- amorphous phase of InGaZnO₄ (270 K/ps quench), O atom (neighbours Zn at 2.06 Å (which has 5 O), In at 2.10 Å (5 O), In at 2.14 Å (6 O), In at 2.30 Å (7 O)), quenched, defect-free, sample ID 4, 1 eV broadening applied, energy calibrant: measured ZnO peak: r2SCAN with a full core hole (remark: not checked against measurements; a learned potential made the glass) O K-edge σ_abs at peak 1 of 3 0.99 Mb, O K-edge XANES peak height (absolute cross section, 2nd of 3 peaks) 0.74 Mb, peak absorption cross section σ_peak at the oxygen K edge (3rd peak out of 3) 0.78 Mb